Simulation summary

Crystal, Space group, System, Functional, Remark, Net moment [μB per atom]
CdGdPd2, Fm-3m, -, r²SCAN, -, 1.81
DyVO4, I41/amd, "(110) surface, 5.0 Å film", HSEsol, -, 0.83
trigonal Mn2Li14O9, P-3, -, HSE12s, -, 0.40
PdNi4Cu4, I4/mmm, "(110) surface, 10.7 Å film", r²SCAN, -, 0.32
Sc2Cr2CSi2, C2/m, "(100) surface, 4.2 Å film", HSE06, -, 1.24
tetragonal Co3RhMn4, I4/mmm, -, HSE06, -, 2.57
cubic SnRuMnTi, F-43m, "(110) surface, t_film = 4.3 Å", MVS, doubtful, 0.73
orthorhombic FeNb5, Cmmm, "(100) surface, t_film = 9.1 Å", GGA-PBEsol, -, 0.09
CrMnNi4, Amm2, -, BEEF-vdW, doubtful, 0.29
cubic TmMg, Pm-3m, -, HSE06, -, 0.78
tetragonal NiFe2As, I-4, "(100) surface, t_film = 9.1 Å", GGA-PBEsol, -, 1.21
monoclinic VHf3S2Se6, Cm, -, HSE06+D3(BJ), -, 0.08